First-principles data

TlVF8 (Amm2)
functional: DFT (PBEsol)
effective mass of electrons: 0.50 m_e

ordered Hg0.4Zn0.6S (R3m)
functional: DFT-LDA
effective mass of electrons: 0.07 m_e

C14H14N4O6 (P-1), +1.2% uniaxial deformation along [010]
functional: rVV10
effective mass of electrons: 4.34 m_e

BeHg2Zn2S5 (C2221)
functional: r2SCAN meta-GGA
effective mass of electrons: 0.18 m_e

urea phase IV (CH4N2O), external pressure of 2 GPa
functional: PBEsol+D3
effective mass of electrons: 1.63 m_e

perovskite KTaO3, under biaxial strain of -2% in the (110) plane
functional: LMBJ
effective mass of electrons: 0.53 m_e
measured: unstrained KTaO3 (perovskite, Pm-3m): electron mass 0.8 m_e (density-of-states, Seebeck coefficient)

wolframite-type InVO4 (P2/c), +2% (100) biaxial strain, out-of-plane dimension fixed
functional: r2SCAN meta-GGA
effective mass of electrons: 2.06 m_e

delta-VPO5, -1% uniaxial deformation along [001]
functional: WC
effective mass of electrons: 2.52 m_e